First-principles data

With HSE06, we obtain for a Sr2Mn2SnO8(110) slab (C2/m, no. 12) (15.5 Å film) a mean nearest-neighbour distance of 1.960 angstrom, a film thickness t from the outermost nuclear positions of 13.94 angstrom and a smallest interatomic separation of 1.686 angstrom.

Calculations on a HfPd2In(110) slab (P4/mmm, no. 123) (7.1 Å film) with r2SCAN yield a mean nearest-neighbour distance of 2.752 angstrom, a film thickness t from the outermost nuclear positions of 4.994 angstrom and a smallest interatomic separation of 2.679 angstrom.

Calculations on a SrAu2Cu(10-10) slab (R-3m, no. 166) (3.8 Å film) with r2SCAN yield a mean nearest-neighbour distance of 2.701 angstrom, a film thickness t from the outermost nuclear positions of 3.110 angstrom and a smallest interatomic separation of 2.523 angstrom.

With r2SCAN, we obtain for a CuIn2PSe2(100) slab (I-4m2, no. 119) (6.2 Å film) a mean nearest-neighbour distance of 2.467 angstrom, a film thickness t from the outermost nuclear positions of 4.593 angstrom and a smallest interatomic separation of 2.387 angstrom.